r2SCAN run on PZO in Amm2, #38, (010) facet finished: specific surface energy = 1.17 J/m2
HSE06 run on tungsten dioxide in Fm-3m, #225 finished: calculated direct band gap = 3.91 eV, crystal density = 12.04 g/cm^3, formation energy with respect to competing phases = 239 meV per atom; vs measured: WO2 (monoclinic, P21/c): density = 10.8 g/cm³ (298 K)
r2SCAN run on PaTcGe in P-62m, #189 finished: bulk elastic modulus = 173 GPa
r2SCAN+rVV10 run on Hf2TeO6 in P-31m, #162, (0001) facet (remark: may be polar) finished: specific surface energy = 2.03 J/m2
r2SCAN+D4 run on lithium telluride in P63/mmc, #194 finished: shear modulus = 19 GPa, Young's modulus E = 46 GPa
r2SCAN run on Sr3La2Bi2Sc2O7 in I4/mmm, #139 finished: minimum plasma energy over polarizations = 0.02 eV, intermediate principal plasma energy normalized to the largest = 1, solar absorptance of a flat surface = 56 %, daylight transmittance at a film thickness of 10 nm = 95 %, plasmonic figure of merit −ε′/ε″ at 633 nm = 0.00, R at 633 nm = 25 %
isotropic Eliashberg theory in r2SCAN run on Hf2Nb2In in P4/nmm finished: r2SCAN superconducting transition temperature from isotropic Eliashberg theory = 8.6 K
r2SCAN run on strontium orthotellurate in P21/c, #14 finished: magnetization M = 0.00 μB per atom
r2SCAN run on Ta4CoSi in Cmmm, #65 finished: atomic volume = 15.7 A^3/atom
r2SCAN run on CsRbIr2Ta2O12 in Imm2, (011) surface (remark: may be polar) finished: specific surface energy = 0.81 J/m2
r2SCAN+rVV10 with the gap of HSE06, with independent particles run on Ag3Ru4Te8SBr in P21 finished: 365 nm k value of the film = 2.28, film n at 365 nm = 3.82
r2SCAN run on CsSnSb in Pnma, #62, (001) facet finished: valence band maximum below the vacuum level = 3.51 eV